Calculated properties

## hafnium trisulphide (space group P2₁/m)
r²SCAN+D4 results
energy to create one sulfur vacancy on a crystal facet: 0.38 eV

## 1T-HfS2 (space group P-3m1)
r²SCAN+rVV10 results
energy to create one sulfur vacancy on a crystal facet: 4.37 eV